1. a Ga vacancy near the interface of Si3N4 on the polar faces of Al0.25Ga0.75N, 5.8 Å into the Al0.25Ga0.75N from interface 1, the metal face, (0001), of Al0.25Ga0.75N against Si3N4, at a site bonded to 4 N: HSE06 (remark: one site in one model; the defect moves or rebonds away from this site; this method missed its lab check) isotropic N-14 hyperfine coupling constant of the atom with the largest spin density, charge state +2 55.1 MHz